DFT results

An inhibitor layer of pinacolborane (bound by HBpin → BC6H12O2* + ½ H2) on clean W(110) (surface cell area 1.48 nm², 0.7 molecules nm⁻²) was studied in r2SCAN+rVV10 (remark: this form may be reached only by further steps), where its fraction of the surface covered by the molecules' van der Waals spheres equals 0.26, its diameter of the widest opening equals 7.8 Å and its mean height of the molecules' top atoms above the surface equals 5.5 Å.
Within HSE06, Co on B's site in BN [F-43m] (remark: less sure for a partly filled d or f shell; a charge may not be stable; the host's gap may be too narrow; this method missed its lab check) is found to have a transition level above valence band (+2/+1) of 0.01 eV and a transition level below conduction band (+2/+1) of 5.78 eV.
RuAl(110) (CsCl structure type) with a single Ru atom adsorbed per surface supercell (lateral cell area of 101 Å²) was studied in r2SCAN + Boltzmann transport (remark: this method missed its lab check on pure metals), where its diffuseness 1 - p of electron scattering (share of drift momentum lost, 0 if specular) equals 0.645, its added resistivity times thickness per surface of a thick film (averaged over current directions) equals 7.04 μΩ cm nm, its added resistivity times thickness per surface of a thick film (current along [001]) equals 3.70 μΩ cm nm, its added resistivity times thickness per surface of a thick film (current along [1-10]) equals 10.38 μΩ cm nm, its diffuse-scattering cross-section per defect equals 23.6 Å² and its rise in resistivity times thickness over the clean surface's, scaled to one defect per nm² equals 2.57 μΩ cm nm.
A surface F atom (bonded to 2 Hf, and to Hf of the adsorbate; 0.7 Å below the adsorbate-free surface's top heavy atom) beside intact adsorbed HfCl4 on fluorinated monoclinic HfO2(-111) with a surface F density of 18.3 × 10¹⁴ cm⁻² (surface coverage 0.76 nm⁻²) was studied in r2SCAN+rVV10 (remark: the surface is metastable, as it has a lower form; partly dissociated, with a bond stretched by over 18%; a bond of the surface opens), where its shortest bond length F-Hf equals 2.16 Å, its longest bond length F-Hf equals 2.32 Å and its bond length F-Hf (to the adsorbate) equals 2.34 Å.
An O atom (bonded to 1 In, 1 Ga and 1 Zn; 2.27 Å from the defect) at an O vacancy holding one H (charge -1; as H on metal; the missing O was bonded to 2 In and 1 Ga; nearest metals Ga at 1.6 Å, In at 1.9 Å, In at 2.3 Å, In at 3.2 Å and Zn at 3.3 Å) in a-InGaZnO (In:Ga:Zn = 1:2:1) was studied in HSE06 on r2SCAN geometries (remark: such values missed their lab check; a learned potential made the glass; metals trap two of the electrons, and in HSE06 such forms are almost never as stable as charge +1), where its quadrupole coupling C_Q of ¹⁷O equals 5.52 MHz.
An O atom (bonded to 2 In, 1 Ga and 1 Zn; 2.59 Å from the defect) at an O vacancy holding two H (charge 0; as two H on metals; the missing O was bonded to 2 In and 2 Zn; nearest metals Zn at 2.0 Å, In at 2.1 Å, In at 2.2 Å, Zn at 2.5 Å and Zn at 3.4 Å) in a-InGaZnO (In:Ga:Zn = 2:1:1) was studied in HSE06 on r2SCAN geometries (remark: such values missed their lab check; a learned potential made the glass), where its quadrupole coupling C_Q of ¹⁷O equals -2.95 MHz.
the gas-phase reaction Hf(OiPr)4 + H2O → Hf(OH)(OiPr)3 + iPrOH was studied in transition-state theory on ωB97M-V//PBE0-D3(BJ) (remark: not checked against measurements; the saddle lies below the separated products; the reactants first form a complex; the barrier from the reactants' complex may be much higher), where its log10 of the rate per molecule in s⁻¹ under 100 Pa of the co-reactant (200 °C) equals 1.8, its log10 of the rate per molecule in s⁻¹ under 100 Pa of the co-reactant (300 °C) equals 1.5 and its log10 of the rate per molecule in s⁻¹ under 100 Pa of the co-reactant (400 °C) equals 1.4.
the gas-phase dissociative ionization e⁻ + Si(SH)4 → Si(SH)3⁺ + SH + 2 e⁻ was studied in B2GP-PLYP-D3(BJ)//ωB97X-D3(BJ) (remark: not checked against measurements), where its thermochemical threshold energy at 0 K equals 10.27 eV.
Within r2SCAN+rVV10, the band of the C-C stretch of CH bonded to C and Si (one mode per cell) at the reacting site after the step C2H2(g) → C2H2* (at the two atoms of one dimer (bare Si and bare Si)) on otherwise H-covered 3C-SiC(001)-2×1 (1.5 nm² cell) (remark: not checked against measurements; the product may have lower forms) is found to have an infrared intensity (per cell, field normal to the surface) of 0.2 km/mol.
Within B2GP-PLYP-D3(BJ)//ωB97X-D3(BJ), the gas-phase dissociative ionization e⁻ + InH(OEt) → InH⁺ + OEt + 2 e⁻ (remark: not checked against measurements; a structure keeps a stray imaginary mode) is found to have a thermochemical threshold energy at 0 K of 9.79 eV.
Within ωB97M-V//ωB97X-D3(BJ), the dissociative attachment process e + SnI4 → I⁻ + SnI3 in the gas phase (remark: not checked against measurements) is found to have a thermochemical threshold energy at 0 K of -0.72 eV.
Within ωB97M(2)//PBE0-D3(BJ), the gas-phase reaction WEt5 → WHEt4 + C2H4 (remark: not checked against measurements) is found to have an activation enthalpy at 298 K (one step) of 88.1 kJ/mol.
Within PBEsol on r2SCAN geometries, the embedded four-layer slab with hexagonal stacking on (111) in ZnTe [F-43m, no. 216] (for the pair of bounding faces) (remark: not checked against measurements) is found to have a fault energy of 44.8 mJ/m².
scission of surface-bound OC(O)C(O)CC(O)O into surface-bound CC(O)C(O)O and CO2 on Cu(111) was studied in harmonic transition-state theory on optB88-vdW//rev-vdW-DF2 (remark: the same calculation in rev-vdW-DF2 missed its lab check on barriers), where its log10 of the forward rate constant in s⁻¹ (200 °C) equals 6.4, its log10 of the forward rate constant in s⁻¹ (300 °C) equals 7.7, its log10 of the forward rate constant in s⁻¹ (400 °C) equals 8.6 and its log10 of the backward rate constant in s⁻¹ (300 °C, per site at unit coverages) equals 6.0.
the gas-phase dissociation CCl2I2 → CClI2 + Cl was studied in CCSD(T)//ωB97X-D3(BJ) (remark: not checked against measurements), where its bond dissociation energy at 0 K equals 2.81 eV.
Hf3Ir5B2 [P4/mbm, no. 127] (at the r2SCAN equilibrium geometry) was studied in LAK, where its product ρλ of resistivity and mean free path (constant mean free path, along a) equals 403 ×10⁻¹⁶ Ω m², its product ρλ of resistivity and mean free path (constant mean free path, along c) equals 5.57 ×10⁻¹⁶ Ω m² and its product ρλ of resistivity and mean free path (constant mean free path, from the conductivity's mean over directions) equals 16.3 ×10⁻¹⁶ Ω m².
Within r2SCAN+rVV10, XeF2 adsorbed on Ru(0001), with a quarter layer of O in hcp hollows (2×2) (coverage 0.99 per nm², reacted: split into Xe (on Ru) and 2 × F (on Ru), 2 Xe-F bonds opened) (remark: not checked against measurements) is found to have a reactive adsorption energy from the gas (negative if exothermic) of -5.49 eV.
A surface O atom (bonded to 2 Al, and to Si of the adsorbate; 0.1 Å above the adsorbate-free surface's top heavy atom; one of 2 alike) beside the adsorbed product of the step O-H* + O-SiMe2(NMe2)* → (O)2SiMe2* + HNMe2 (earlier: SiMe2(NMe2)2 binds at O-H and loses NMe2 as HNMe2) on hydroxylated α-Al2O3(0001), with 15.3 bridging OH per nm² (coverage 0.73 per nm²) was studied in r2SCAN+rVV10 (remark: the product may have lower forms), where its shortest bond length O-Al equals 1.81 Å, its longest bond length O-Al equals 2.03 Å and its bond length O-Si (to the adsorbate) equals 1.64 Å.
Within DD-PBE0, F on O's site in amorphous In-Ga oxide (In:Ga = 2:1) (at an O site originally bonded to Ga at 1.85 Å, In at 2.07 Å, In at 2.11 Å) (remark: a learned potential made the glass; not checked against measurements; one site in one model; may include the glass's own relaxation) is found to have a transition level below conduction band (+1/-1) of -0.83 eV.
a free pair of neutral beryllium and fluorine atoms (lowest state found, E(AB) − E(A) − E(B)) was studied in scalar-relativistic Hartree-Fock (remark: not checked against measurements), where its interaction energy (0.6 Å apart) equals 71.75 eV, its interaction energy (0.7 Å apart) equals 37.27 eV, its interaction energy (0.8 Å apart) equals 17.44 eV, its interaction energy (0.9 Å apart) equals 6.340 eV, its interaction energy (1 Å apart) equals 0.285 eV and its interaction energy (1.1 Å apart) equals -2.873 eV.
Within ωB97M-V//ωB97X-D3(BJ), the gas-phase ligand exchange RuCl2(CO)3 + AlH3 → RuHCl(CO)3 + AlH2Cl is found to have a Eckart tunneling factor at the highest transition state (100 °C) of 1, a Eckart tunneling factor at the highest transition state (200 °C) of 1, a Eckart tunneling factor at the highest transition state (300 °C) of 1 and a Eckart tunneling factor at the highest transition state (400 °C) of 1.
MoF4 adsorbed on Si-terminated Mo3Si(110) was studied in optB88-vdW//rev-vdW-DF2 (remark: the same calculation in rev-vdW-DF2 missed its lab check on binding energies; a bond is so stretched that an adsorbate may be little more than its pieces), where its harmonic free energy of adsorption at 10 Pa (200 °C) equals -1.85 eV, its harmonic free energy of adsorption at 10 Pa (300 °C) equals -1.55 eV and its harmonic free energy of adsorption at 10 Pa (400 °C) equals -1.25 eV.
a free pair of neutral silicon and tin atoms (lab energies for Sn on stationary Si, classical scattering off the repulsive wall of the lowest electronic state found) was studied in scalar-relativistic r2SCAN (remark: not checked against measurements), where its nuclear stopping cross section (at 523 eV) equals 624 eV Å², its nuclear stopping cross section (at 1568 eV) equals 1140 eV Å² and its nuclear stopping cross section (at 5227 eV) equals 1980 eV Å².
1-hexene adsorbed on methylated a-SiO2 (SiOCH model) with 2.8 Si-CH3 and 1.4 OH per nm² (10 Pa gas pressure, 1.45 nm² cell) was studied in transition-state theory on HSE06-D3(BJ)//r2SCAN+rVV10 (remark: not checked against measurements; one patch of a glass that a learned potential made; the slab may have a lower form), where its log10 of the equilibrium fractional coverage by the intact molecule, ignoring reactions (250 °C) equals -6.4.
Within LC-ωPBE-D3(BJ)/SMD//B3LYP-D4, the Si-O bond-breaking reaction in wet etching of borosilicate glass (modeled as a Si(OH)3-OB(OH)2 cluster) by aqueous HF (explicit solvation by 3 further H2O, 1 mol dm⁻³ etchant, by an associative mechanism) (remark: this method missed its lab check; the change with temperature is unreliable) is found to have a log10 of the Eyring rate per bond in s⁻¹ (80 °C, 1 mol/L of etchant) of 1.4.
Zn(Co) in fcc Co was studied in RPBE (remark: this method missed its lab check), where its relaxation volume equals 2.4 Å³, its slope of the formation energy with tensile biaxial strain in the (111) plane equals -42 meV/% and its slope of the formation energy with tensile strain under uniaxial stress along [100] equals -8 meV/%.
a free-standing (001) film of 2 cation layers cut from polar orthorhombic (Pca21) ZrO2 (polar axis c, 1×2 cell, with 1 × (O²⁻ added on the positive face and O²⁻ taken off on the negative face) per 53 Å² cell, faces named by its polarization as cut) was studied in r2SCAN+rVV10 (remark: not checked against measurements; the film left that phase as it relaxed, and what it became depends on the search), where its excess stress per face along the cell's 5.06 Å edge (positive if tensile) equals -1.10 N/m, its excess stress per face perpendicular to the cell's 5.06 Å edge (positive if tensile) equals 0.56 N/m and its magnitude of the shear excess stress per face along the cell's 5.06 Å edge equals 0.62 N/m.
the gas-phase reaction LuEt3 → LuEt2 + Et was studied in PBE0-D3(BJ), where its Lu-C distance to the leaving ligand in the reactant equals 2.279 Å, its total Wiberg-Mayer bond order to the leaving ligand equals 0.75, its relaxed force constant of the bond that breaks equals 164 N/m, its Bader charge on the leaving ligand in the reactant equals -0.64 e and its electronic dissociation energy to unrelaxed fragments equals 303 kJ/mol.
the aqueous conversion of [AgI(H2O)] (linear, singlet) to [AgI(H2O)2] (trigonal planar, singlet) (balanced by liquid water) was studied in ωB97M-V/SMD//B3LYP-D4 with 12 explicit outer waters and a learned potential's vibrations (remark: not checked against measurements; unsure by about 10 kJ/mol), where its standard Gibbs energy change at 25 °C equals 12.0 kJ/mol.
Within ωB97M-V//PBE0-D3(BJ), the gas-phase reaction Mo(OEt)4 → Mo(OH)(OEt)3 + C2H4 (remark: not checked against measurements) is found to have an activation enthalpy at 298 K (one step) of 259.2 kJ/mol, a Gibbs energy of activation at 298 K and 1 bar (one step) of 256 kJ/mol, a Gibbs energy of activation at 500 K and 1 bar (one step) of 254 kJ/mol and a Gibbs energy of activation at 700 K and 1 bar (one step) of 252 kJ/mol.
thermal ALD of NbSi2 on Si-terminated NbSi2(10-12) from NbCl5, then SiH3CH3 (doses: 10 Pa for 2 s then 100 Pa for 10 s, with 5 s purges) was studied in a mean-field microkinetic model on r2SCAN+rVV10//rev-vdW-DF2 (worse than guessing on published processes) (remark: this model missed its lab check; some by-products' volatility is assumed; saturation is unsure, as dense layers rebuild the surface; no growth of NbSi2, with solid Nb6C5 favoured; that may be false, as this functional puts deposition too far uphill), where its net Nb growth per cycle (100 °C) equals 0.00 atoms/nm² and its net Si growth per cycle (100 °C) equals 0.00 atoms/nm².
Within rev-vdW-DF2//r2SCAN+rVV10, Si(111) with one Cl on every top Si atom after Cl→F exchange of 2.6 per nm² (1.15 nm² slab cell) (remark: r2SCAN+rVV10 missed its lab check on level shifts) is found to have a shift of the vacuum level from the unmodified surface (against the potential deep in the slab) of 0.21 eV.